Simulation summary

formula	symmetry	system	method	remark	solute-vacancy binding energy (positive if they attract) [eV]
nickel monosilicide (NiSi)	Pnma, No. 62	Be diffusion by exchange with a vacancy, at a Si lattice site with a paired Si vacancy, cell axes ordered b < a < c	PBEsol on r2SCAN geometries	not checked against measurements	-0.13
moly disilicide (MoSi₂)	I4/mmm, No. 139	vanadium diffusion by exchange with a vacancy, substitutional on the Mo site, paired with V_Mo	optB86b-vdW on r2SCAN geometries	not checked against measurements; may not be converged with the cell's size	0.00
vanadium aluminium carbide (V₂AlC)	P6₃/mmc, No. 194	Ni diffusion by exchange with a vacancy, substitutional on the Al site, paired with V_Al	DFT (r2SCAN)	not checked against measurements	-0.12
TiTaN₂ (titanium tantalum nitride)	I4₁/amd, No. 141	Pd diffusion by exchange with a vacancy, ordered alloy, substitutional on the N site, paired with a N vacancy	optB86b-vdW on r2SCAN geometries	not checked against measurements	0.51
PtAl2	Fm-3m	Zr migration by the vacancy mechanism, on Al's site, paired with a vacancy of Al	optB86b-vdW on r2SCAN geometries	not checked against measurements	0.19
IrAl	Pm-3m	Li migration by the vacancy mechanism, on Ir's site, paired with a vacancy of Ir	optB86b-vdW on r2SCAN geometries	not checked against measurements; may not be converged with the cell's size	-0.08
divanadium nitride (V₂N)	P-31m, No. 162	Ca diffusion by exchange with a vacancy, on the V sublattice, in a pair with one V vacancy	DFT (r2SCAN)	not checked against measurements	1.37
Ru2Al3	I4/mmm	Ca migration by the vacancy mechanism, on Al's site, paired with a vacancy of Al	PBEsol on r2SCAN geometries	not checked against measurements	0.62
wolfram (W)	Im-3m, No. 229	La diffusion by exchange with a vacancy, substitutional on the W site, paired with V_W	PBEsol on r2SCAN geometries	not checked against measurements; may not be converged with the cell's size	1.40
RhSi	Pnma	Nb migration by the vacancy mechanism, on Rh's site, paired with a vacancy of Rh, axes b < a < c	optB86b-vdW on r2SCAN geometries	not checked against measurements; may not be converged with the cell's size	0.30
TiSi2	Fddd	Rh migration by the vacancy mechanism, starting from Rh on Si's site and a vacancy of Si, whose lowest pair has Rh moved to Ti's site, axes a < b < c	PBEsol on r2SCAN geometries	not checked against measurements; the host rearranges differently round the pair and the lone vacancy	1.29
intermetallic OsAl	Pm-3m, No. 221	Ni diffusion by exchange with a vacancy, substitutional on the Os site, paired with V_Os	optB86b-vdW on r2SCAN geometries	not checked against measurements	0.16
ruthenium monoaluminide (RuAl)	Pm-3m, No. 221	Nb diffusion by exchange with a vacancy, substitutional on the Al site, paired with V_Al	PBEsol on r2SCAN geometries	not checked against measurements; the vacancy wasn't relaxed in its final electronic state; in the lowest pair an atom of Ru has filled the Al vacancy and left its own site empty	-0.05
zirconium(III) nitride (ZrN)	Fm-3m, No. 225	K diffusion by exchange with a vacancy, substitutional on the Zr site, paired with V_Zr	optB86b-vdW on r2SCAN geometries	not checked against measurements	0.03
zirconium boride (ZrB₂)	P6/mmm, No. 191	Pt diffusion by exchange with a vacancy, substitutional on the Zr site, paired with V_Zr	DFT (r2SCAN)	not checked against measurements; may not be converged with the cell's size	0.45
zirconium disilicide (ZrSi₂)	Cmcm, No. 63	In diffusion by exchange with a vacancy, Si-site substitution with a V_Si partner, c < a < b setting	DFT (r2SCAN)	not checked against measurements	-0.07
molybdenum hemicarbide (Mo₂C)	Pbcn, No. 60	Os diffusion by exchange with a vacancy, on the Mo site, paired with a V_Mo, axes a < c < b	DFT (r2SCAN)	not checked against measurements	0.37
NbAl3	I4/mmm	Ni migration by the vacancy mechanism, on Al's site, paired with a vacancy of Al	RPBE on r2SCAN geometries	not checked against measurements	-0.21
intermetallic ScAl	Pm-3m, No. 221	Nb diffusion by exchange with a vacancy, substitutional on the Sc site, paired with V_Sc	optB86b-vdW on r2SCAN geometries	not checked against measurements	0.16
zirconium(IV) carbide (ZrC)	Fm-3m, No. 225	Bi diffusion by exchange with a vacancy, substitutional on the C site, paired with V_C	RPBE on r2SCAN geometries	not checked against measurements	0.22
MoP	P-6m2	Cd migration by the vacancy mechanism, on Mo's site, paired with a vacancy of Mo	optB86b-vdW on r2SCAN geometries	not checked against measurements; a structure wasn't relaxed in its final electronic state	0.30
Ta₂AlC (tantalum aluminum carbide)	P6₃/mmc, No. 194	vanadium diffusion by exchange with a vacancy, substitutional on the Al site, paired with V_Al	PBEsol on r2SCAN geometries	not checked against measurements; a lower resting form in this method isn't counted	-0.07
CNTi₂	I4₁/amd, No. 141	Sn diffusion by exchange with a vacancy, ordered alloy, substitutional on the Ti site, paired with a Ti vacancy	DFT (r2SCAN)	not checked against measurements	0.31
trinickel silicide (Ni₃Si)	Pm-3m, No. 221	Fe diffusion by exchange with a vacancy, substitutional on the Ni site, paired with V_Ni	optB86b-vdW on r2SCAN geometries	not checked against measurements	0.01